Computed values

compound; system; method; signed vertical distance of Ni above the clean slab's top atoms [Å]; off-centre displacement of the nickel atom [Å]; nearest-neighbor Ni–Si distance [Å]; QTAIM charge of Ni [e]; maximum host-atom displacement [Å]
Ni-substituted C54-TiSi2(131) (one Ti site, 0.6 Å below the Si/Ti-terminated surface); axis convention a < b < c; rev-vdW-DF2; -0.94; 0.34; 2.38; -0.34; 0.23